Simulation summary

Q: What does r2SCAN+rVV10 give for orthorhombic MgCa2BaSe4 (#63)?
A: The formation energy is -2.09 eV/atom.

Q: What does r2SCAN give for tetragonal InAu2AgSr (#119)?
A: The formation energy is -0.54 eV/atom.

Q: What does r2SCAN+rVV10 give for Tl2MnUTe4 (P2/m)?
A: The formation energy is -0.64 eV/atom.

Task: estimate the r2SCAN+rVV10 result for rhombohedral Sn3AgSe6 (#146).
Answer: formation energy -0.31 eV/atom

Q: What does r2SCAN give for cubic GaIn2LiF6 (#225)?
A: The formation energy is -2.49 eV/atom.

Q: What does r2SCAN give for rhombohedral GaMg3Ba2 (#166)?
A: The formation energy is -0.17 eV/atom.

Q: What does r2SCAN+rVV10 give for triclinic C12H6O4·2H2O (#2)?
A: The formation energy is -0.35 eV/atom.

Task: estimate the r2SCAN result for trigonal Zn3Cu8Ca (#156).
Answer: formation energy -0.02 eV/atom

Q: What does r2SCAN give for Hf8C2O (C2/m)?
A: The formation energy is -0.88 eV/atom.

Q: What does r2SCAN give for RhPdZnGa (F-43m)?
A: The formation energy is -0.63 eV/atom.

Q: What does r2SCAN give for orthorhombic UCs2As2O9 (#59)?
A: The formation energy is -2.19 eV/atom.

Task: estimate the r2SCAN result for orthorhombic Ca5Sr2Ba4 (#55).
Answer: formation energy 0.02 eV/atom